CCSD(T)//ωB97X-D3(BJ) run on gaseous BeO, name: beryllium monoxide (remark: not checked against measurements) finished: vertical ionization energy = 10.12 eV, adiabatic ionisation potential (AIP) = 9.92 eV, electron affinity (vertical) = 2.12 eV, electron affinity (adiabatic) = 2.17 eV, VDE of the anion = 2.18 eV
scalar-relativistic r²SCAN run on an isolated pair of neutral Y and Pd atoms, lowest electronic state found, positive if the Pd end is positive finished: μ(R = 1.3 Å) = -4.93 D, μ(R = 1.4 Å) = -1.51 D, μ(R = 1.5 Å) = -1.64 D, μ(R = 1.6 Å) = -1.72 D, μ(R = 1.8 Å) = -1.91 D, μ(R = 2 Å) = -2.27 D
optB88-vdW//r²SCAN+rVV10 run on a-Ta2O5 (4.7 OH/nm²), reaction O-H* + MoOF4 → O-MoF4(OH)*, surface cell area 1.27 nm² (remark: not checked against measurements; one patch of a glass that a learned potential made; other bonds change too; the slab has a lower form) finished: reaction energy with the products still adsorbed and the surface annealed, referenced to the separated reactants = -1.55 eV
G₀W₀@r²SCAN + r²SCAN relaxation energies run on c-BN, phosphorus interstitial (remark: a lower state may be missing; an unsure finite-size correction; the host's gap may be too narrow; the guest may have taken a host atom's site; not converged with the cell's size; not checked against measurements) finished: E(+1/+3) - E_VBM = 2.20 eV
r²SCAN+rVV10 with PBEsol's Born charges and ε∞ run on perovskite SrTiO3 with 1 Ga for Ti and 1 F for O in 4 formula units, lowest arrangement found, stress-free, space group Pm, pseudocubic axes a ≤ b ≤ c, single domain at 0 K and fixed strain (remark: this method missed its lab check; the cell is polar, so this may be a frozen ferroelectric's response; omits the quantum motion that keeps real SrTiO3 non-polar) finished: directionally averaged static relative permittivity ε_r = 75.7, static dielectric constant ε_0 in the a direction = 81.4, static dielectric constant along b = 71.4, static ε_r along c = 74.4
r²SCAN+rVV10 with spin–orbit coupling run on C_Se–V_Se complex with the vacancy across the layer in free-standing monolayer 2H-WSe2 (remark: such values missed their lab check) finished: E(−1/0) - E_VBM = 1.22 eV, E_CBM - E(−1/0) = 0.19 eV, absolute (0/-1) transition level (vacuum level = 0) = -3.87 eV
HSE06-D3(BJ)//r²SCAN+rVV10 run on otherwise H-covered (0001) surface of 4H-SiC, reaction N2(g) → N2* (addition to dangling bonds; one N atom bonds to each site) at two neighbouring top atoms (bare Si and bare Si), 0.98 nm² supercell (remark: not checked against measurements; its electronic state is in doubt) finished: energy of adsorption before reaction, with negative values for bound states = -0.11 eV, energy of the product relative to the separated reactants = -0.72 eV
PBEsol on HSE06 geometries run on bilayer model 2 of a-HfO2 on top of a-SiO2, mean line of the regular O atoms inside the amorphous HfO2 in a stack (remark: one small model of the interface) finished: standard deviation of the initial-state O 1s core-level shift across atoms = 0.25 eV
HSE06+rVV10 on r²SCAN+rVV10 geometries run on lone Rh atom on a substrate-free pristine hexagonal bilayer SiO2 membrane (remark: the same calculation in r2SCAN+rVV10 missed its lab check) finished: E_sheet + E_free atom − E_sheet+atom at the most stable site = 0.59 eV, energy at the penetration transition state, referenced to the free atom = -0.29 eV
optB88-vdW//rev-vdW-DF2 run on elementary reaction chain-C6* → CCCC* + C2* on IrAl(110) (Al/Ir termination), chain-C6: a chain of bare carbon atoms (remark: not checked against measurements) finished: ΔE of reaction with adsorbates at infinite separation = -0.17 eV
r²SCAN+rVV10 run on one V adatom on free-standing graphene with a ring vacancy, i.e. six atoms of one hexagon missing, adatom at its adsorption site, supercell with 66 sheet atoms finished: WF, atom side = 4.86 eV
harmonic transition-state theory on optB88-vdW//rev-vdW-DF2 run on Zn(C2H5)F(a) → ZnF(a) + C2H5(a) on the tungsten (110) surface (remark: the same calculation in rev-vdW-DF2 missed its lab check on barriers; an adsorbate has partly split; no saddle, as the path falls straight to the products; further bonds break past the saddle) finished: log10 of the forward rate coefficient in s⁻¹ at 200 °C = 11.4, log10 of the forward rate coefficient in s⁻¹ at 300 °C = 11.3, log10 of the forward rate coefficient in s⁻¹ at 400 °C = 11.2